Compound  Symmetry  System  Functional  Result
nickelous oxide  #166  +5.4% shear deformation between [11-20] and [1-100]  DFT (PBE)  avg. NN distance rNN 2.063 Å; d_min(Ni–first shell) 2.063 Å; maximum first-shell Ni–neighbour separation r_max 2.129 Å
Ga₅InN₆  #8  -1.5% biaxial (001) strain at constant perpendicular cell length  DFT (PBEsol)  avg. NN distance rNN 1.939 Å; d_min(N–first shell) 1.900 Å; maximum first-shell N–neighbour separation r_max 2.099 Å
MoWO₆  #7  +3.6% shear deformation between [001] and [010]  r2SCAN meta-GGA  avg. NN distance rNN 1.787 Å; d_min(O–first shell) 1.723 Å; maximum first-shell O–neighbour separation r_max 1.919 Å
GaAuSeTe  -  2D form  DFT (PBEsol)  avg. NN distance rNN 2.520 Å; separation of the outermost nuclei along the surface normal 4.295 Å; length of lattice vector a 4.133 Å; ⟨dNN⟩ (Au site, 4-fold coordination) 2.459 Å
NbTa₅C₆  #174  constrained to the Ta₅NbN₆ lattice  DFT (PBE)  avg. NN distance rNN 2.134 Å; ⟨dNN⟩ (C site, 5-fold coordination) 2.151 Å
columbite magnesium metaniobate  -  +0.75% shear deformation between [100] and [010]  DFT (PBEsol)  avg. NN distance rNN 1.891 Å; d_min(O–first shell) 1.805 Å; maximum first-shell O–neighbour separation r_max 2.302 Å
Al₃InN₄  #6  constrained to the InGa₃N₄ lattice  DFT (PBE)  avg. NN distance rNN 1.973 Å; ⟨dNN⟩ (Al site, 4-fold coordination) 1.979 Å
AuZrSiAs  #129  constrained to the ZrCuSiAs lattice  DFT (PBEsol)  avg. NN distance rNN 2.612 Å; ⟨dNN⟩ (Au site, 8-fold coordination) 2.671 Å
HfZrO4  P4/mmm  on the lattice of HfTiO4  DFT (PBEsol)  avg. NN distance rNN 2.122 Å; ⟨dNN⟩ (Zr site, 8-fold coordination) 2.132 Å
aluminium tribromide  -  2D form, constrained to the IrBr₃ lattice  DFT (PBEsol)  avg. NN distance rNN 2.500 Å; separation of the outermost nuclei along the surface normal 2.875 Å; ⟨dNN⟩ (Al site, 6-fold coordination) 2.500 Å
Ga₅InAs₆  #25  +2.25% shear deformation between [001] and [100]  DFT (PBEsol)  avg. NN distance rNN 2.460 Å; d_min(As–first shell) 2.443 Å; maximum first-shell As–neighbour separation r_max 2.615 Å
SnMoSe4  -  sheet  DFT (PBE)  avg. NN distance rNN 2.592 Å; separation of the outermost nuclei along the surface normal 3.356 Å; length of lattice vector a 3.443 Å; cell parameter along the b axis 6.675 Å; ⟨dNN⟩ (Sn site, 6-fold coordination) 2.832 Å
Y₂Te₂S  -  2D form, constrained to the Bi₂Te₂S lattice  DFT (PBE)  avg. NN distance rNN 2.976 Å; separation of the outermost nuclei along the surface normal 6.656 Å; ⟨dNN⟩ (Y site, 6-fold coordination) 2.980 Å
PbRuO4  P-421m  -3% biaxial strain in the (100) plane, other dimensions held  DFT (PBEsol)  avg. NN distance rNN 1.954 Å; d_min(Ru–first shell) 1.915 Å; maximum first-shell Ru–neighbour separation r_max 1.965 Å
MgZn2-type Os₂Zr  -  +2.4% biaxial (0001) strain at constant perpendicular cell length  r2SCAN meta-GGA  avg. NN distance rNN 2.751 Å; d_min(Zr–first shell) 3.090 Å; maximum first-shell Zr–neighbour separation r_max 3.279 Å
TlGeBrI₂  #8  constrained to the CsGeBrI₂ lattice  DFT (PBEsol)  avg. NN distance rNN 2.766 Å; ⟨dNN⟩ (Tl site, 12-fold coordination) 4.038 Å
Sn₂GeSi₃N₈  #6  +1% biaxial (001) strain at constant perpendicular cell length  DFT (PBEsol)  avg. NN distance rNN 1.797 Å; d_min(Si–first shell) 1.730 Å; maximum first-shell Si–neighbour separation r_max 1.810 Å
ZnPTe₃  #148  constrained to the MnPTe₃ lattice  rev-vdW-DF2  avg. NN distance rNN 2.495 Å; ⟨dNN⟩ (Zn site, 6-fold coordination) 2.820 Å
Ti₂ZrSr₃O₉  #123  +2% biaxial (110) strain at constant perpendicular cell length  r2SCAN meta-GGA  avg. NN distance rNN 2.157 Å; d_min(Ti–first shell) 1.949 Å; maximum first-shell Ti–neighbour separation r_max 2.026 Å
Sn₂GeSiO₈  #82  +1.5% biaxial (100) strain at constant perpendicular cell length  DFT (PBEsol)  avg. NN distance rNN 1.797 Å; d_min(Sn–first shell) 2.075 Å; maximum first-shell Sn–neighbour separation r_max 2.302 Å
Si₃C₂Ge  #44  -3% biaxial (001) strain at constant perpendicular cell length  r2SCAN meta-GGA  avg. NN distance rNN 1.952 Å; d_min(Si–first shell) 1.885 Å; maximum first-shell Si–neighbour separation r_max 1.898 Å
Nb₃TaC₄  #65  +2% biaxial (001) strain at constant perpendicular cell length  DFT (PBE)  avg. NN distance rNN 2.260 Å; d_min(C–first shell) 2.251 Å; maximum first-shell C–neighbour separation r_max 2.299 Å
W2Mo2S7Se  -  sheet, +0.5% biaxial strain in its plane  DFT (PBE)  avg. NN distance rNN 2.427 Å; separation of the outermost nuclei along the surface normal 3.330 Å; d_min(Mo–first shell) 2.415 Å; maximum first-shell Mo–neighbour separation r_max 2.539 Å
rock-salt yttrium monosulphide  -  constrained to the ErS lattice  DFT (PBE)  avg. NN distance rNN 2.785 Å; ⟨dNN⟩ (Y site, 6-fold coordination) 2.785 Å